Calculated properties

* HfAg3S4 (P-43m): mBEEF E$_{form}$ -0.6 eV atom⁻¹
* Ti3Ir2ZnGa2Al (Amm2): optB88-vdW E$_{form}$ -0.6 eV atom⁻¹
* Tl$_6$Si$_5$ (R-3c, #167): LDA (remark: doubtful: it includes the strain energy of another functional's geometry) E$_{form}$ 0.5 eV atom⁻¹
* In$_5$CuY (P4/mmm, #123): PET-OMAD-S (machine-learned potential) E$_{form}$ -0.3 eV atom⁻¹
* CoPdP (P4/nmm): MACE-MPA-0 (machine-learned potential) E$_{form}$ -0.6 eV atom⁻¹
* Mg2Rh (I4/mcm): HSE06 (remark: doubtful: it includes the strain energy of another functional's geometry) E$_{form}$ -0.5 eV atom⁻¹
* Cs$_5$F$_4$Cl (C2/m, #12): LDA E$_{form}$ -3.0 eV atom⁻¹
* Sn$_2$BeMgP$_2$As$_2$ (P1, #1): PBEsol E$_{form}$ -0.2 eV atom⁻¹
* SnZrHf$_2$Se$_8$ (P3m1, #156): rVV10 E$_{form}$ -1.0 eV atom⁻¹
* ZnCuAgSiTe$_4$ (I-4, #82): HSE06 E$_{form}$ -0.3 eV atom⁻¹
* PbSnMg$_2$PAs$_3$ (P1, #1): PBEsol E$_{form}$ -0.2 eV atom⁻¹
* ordered CdS$_{0.25}$Se$_{0.25}$Te$_{0.5}$ (P3m1, #156): PBEsol E$_{form}$ -0.5 eV atom⁻¹
* lithium thioindate (P-3m1, #164): WC E$_{form}$ -1.0 eV atom⁻¹
* ordered V$_4$Mo$_{0.5}$W$_{0.5}$Al (I4/mmm, #139): LDA (remark: doubtful: it includes the strain energy of another functional's geometry) E$_{form}$ -0.1 eV atom⁻¹
* PtMo$_2$HfS$_8$ (C2/m, #12): SevenNet-0 (machine-learned potential) E$_{form}$ -0.7 eV atom⁻¹
* Ba3Sr3S2Se4 (Cm): MACE-MPA-0+D3(BJ) (machine-learned potential) E$_{form}$ -2.1 eV atom⁻¹